First-principles data

[PBEsol] TaAsO5 (space group P4/n): lowest zone-center optical phonon frequency (negative if imaginary) = 75.73 cm^-1
[r2SCAN] SnTeS4, Ta substituting for Sn in a sheet, 1 in 12: valence band maximum below the vacuum level = 5.62 eV
[vdW-DF2] Pd₂YSb (10-10) surface (space group P6₃/mmc), 11.7 Å film: DOS within ~0.2 eV of E_F = 0.649 states/eV per atom
[PBEsol] Ag₃Au₈ (1 0 0) surface (space group C2/m), 13.2 Å film: specific surface energy = 1.26 J m⁻²